First-principles data

the reaction Ru(acac)2* + O* → Ru(CH3C(O)CHC(CH2)O)(acac)* + OH* on Ru(10-11), acac: acetylacetonate by optB88-vdW//rev-vdW-DF2 (remark: the same calculation in rev-vdW-DF2 missed its lab check) → barrier height from the separately adsorbed reactants 1.04 eV
layered hexagonal (held flat) Al0.83Sc0.17N with In on 2.08% of the cation sites, stress-free, one quasi-random Al39Sc8InN48 cell by HSE06 on r2SCAN+rVV10 geometries (remark: not checked against measurements) → energy difference from the wurtzite phase, E − E_wurtzite 155.8 meV per formula unit
gas-phase ion-pair formation e⁻ + CH2tBu → CH3C(CH)(CH3)2⁺ (rearranged) + H⁻ + e⁻, parent molecule: neopentyl radical by r2SCAN-D4//ωB97X-D3(BJ) (remark: not checked against measurements) → Eth (thermochemical, 0 K) 8.92 eV
C54-TiSi₂(111) slab with one Zn atom substituted at the Ti site 1.8 Å below its Si-terminated surface, Zn relaxes to an off-site position, axes chosen so that a < b < c by rev-vdW-DF2 (remark: this method missed its lab check on pure metals; the clean surface is partly reconstructed) → E_sub (Zn replacing Ti, solid Zn and Ti as references) 2.46 eV, ΔE_seg (this site minus the equivalent site at 4.7 Å depth) -0.96 eV
an O vacancy with added Cl near the interface of amorphous Al2O3 on amorphous InGaZnO4, 2.4 Å into the amorphous InGaZnO4 from interface 1 by r2SCAN (remark: one site in one model; shallow levels aren't counted) → Fermi-level-independent charge state in the band gap of amorphous InGaZnO₄ 1 e
monoclinic InGaZnO₄ in #10, substitutional P on the O site, cation-ordered cell, O site with 3 In + 1 Zn neighbours and average bond length 2.12 Å, M = 1 μB at charge +4, M = 0 μB at charge +3 by HISS + one-dimensional multiphonon theory with HSE06 coupling (remark: it has rearranged away from the named sites; one charge is never the lowest (negative U); an unsure charge correction; one vibration describes it poorly; from an extrapolated curve; near or past the s-wave limit, so it only shows fast capture; such values missed their lab check badly, and real capture can be far faster) → direct NMP electron capture cross section, 300 K, charge state +4 3.8e-12 cm²
gas-phase conversion of SiHCl₃ to SiH₃SiHCl₂ via silylation by SiH₄ with release of HCl by ωB97X-D3(BJ) → Si-Si distance (new bond in the first product) 2.32 Å, Si-Si Mayer bond order (new bond in the first product) 0.93, Hirshfeld partial charge on Si at the reaction center of the first product 0.26 e, new H–Cl bond length in the second product 1.28 Å, Mayer bond order of the new H-Cl bond in the second product 0.99
2-atom Rh cluster on chlorinated monoclinic HfO2(-111), with 2.3 terminal Cl and 6.9 bridging Cl per nm², lowest-energy motif found, surface reactions not excluded by HSE06+D3(BJ)//r2SCAN+rVV10 (remark: the same calculation in r2SCAN+rVV10 missed its lab check; may include a change of the surface itself; an atom lies within the surface; it reacts with the surface, and a lower structure may well be missing) → per-atom dissociation energy of the supported cluster into isolated adatoms 0.31 eV
gas-phase dissociative ionization e⁻ + SiH3(NEtMe) → SiH2(NEtMe)⁺ + H + 2 e⁻ by r2SCAN-D4//ωB97X-D3(BJ) (remark: not checked against measurements) → Eth (thermochemical, 0 K) 9.89 eV
the gas-phase reaction Sn(OEt)4 + HF → SnF(OEt)3 + EtOH by transition-state theory on CCSD(T)//PBE0-D3(BJ) (remark: not checked against measurements; the saddle lies below the separated products; the reactants first form a complex; the barrier from the reactants' complex may be much higher) → base-10 logarithm of the per-molecule reaction rate in s⁻¹ at 200 °C and p(co-reactant) = 100 Pa 5.2, base-10 logarithm of the per-molecule reaction rate in s⁻¹ at 300 °C and p(co-reactant) = 100 Pa 4.8, base-10 logarithm of the per-molecule reaction rate in s⁻¹ at 400 °C and p(co-reactant) = 100 Pa 4.5
clean Mo(110), reaction [CH2O]* + HfCl4 → Cl* + [CH2O]HfCl3* at a full inhibitor layer of trimethoxy(propyl)silane (bound by Si(nPr)(OMe)3 → SiC5H13O2* + CH2O* + ½ H2; 2.0 per nm²), slab cell with a surface area of 1.54 nm² by r2SCAN+rVV10 → TS bond length of the reacting Hf–O pair 3.11 Å, TS bond length of the reacting Hf–Cl pair 2.36 Å, TS bond length of the reacting Cl–Mo pair 3.91 Å, TS bond length of the reacting O–Mo pair 2.23 Å
the reaction cyclo[C(CH2CH3)(SiH3)CHCHCHCH]* → cyclo[C(CH2CH3)(SiH2)CHCHCHCH]* + H* on Si-terminated NiSi2(111) by rev-vdW-DF2 (remark: this method missed its lab check) → barrier height from the adsorbed reactant to the transition state 1.08 eV, ETS relative to the gas-phase reactant 0.21 eV